adsorbate-free Rh (111) facet, surface Rh atom (bonded to H and 9 Rh; level with the adsorbate-free surface's top heavy atom; one of 2 alike) beside the adsorbed product of the step NH2* → NH* + H* (earlier: NH2 is adsorbed alone), surface concentration Γ = 1.01 nm⁻² / RPBE ΔSCF on r²SCAN+rVV10 geometries (remark: the product may have lower forms) / Rh 3d5/2 binding energy (referenced to the Fermi level, calibrated to one measured line) 306.83 eV / ΔE_B(Rh 3d5/2) relative to the substrate line -0.39 eV